DFT results

alpha-AlF3, carbon substitutional on aluminum (C(Al)) / r2SCAN meta-GGA / distance from the C atom to its nearest neighbour, F (charge +1) 1.31 Å / displacement of the C atom from the lattice site (charge +1) 0.61 Å / distance from the C atom to its nearest neighbour, F (charge 0) 1.36 Å / displacement of the C atom from the lattice site (charge 0) 0.52 Å / distance from the C atom to its nearest neighbour, F (charge -1) 1.42 Å / displacement of the C atom from the lattice site (charge -1) 1.76 Å
CaF2 (Fm-3m, #225), carbon in an interstitial position (C(i)) / HSE06 hybrid DFT / distance from the C atom to its nearest neighbour, F (charge +2) 1.42 Å / distance from the C atom to its nearest neighbour, F (charge +1) 1.47 Å / distance from the C atom to its nearest neighbour, F (charge 0) 1.39 Å / distance from the C atom to its nearest neighbour, F (charge -1) 1.53 Å / distance from the C atom to its nearest neighbour, Ca (charge -2) 2.26 Å / distance from the C atom to its nearest neighbour, Ca (charge -3) 2.14 Å